With LDA, we obtain for monoclinic Ag2HgGeS2Te2 (space group C2) (uniaxially strained by -1.5% along [010]) a volume per atom of 25.6 Å³ per atom. Calculations on rhombohedral Al5P3AsSb (space group R3m) with LDA+SOC yield a calculated electronic band gap of 0.00 eV. With PBEsol, we obtain for trigonal In2GaAl3Sb6 (space group P31m) a B0 of 50 GPa. With LDA, we obtain for monoclinic Hf3S2Se2Te2 (space group C2/m) (remark: doubtful: it includes the strain energy of another functional's geometry) a formation energy per atom of -1.25 eV/atom.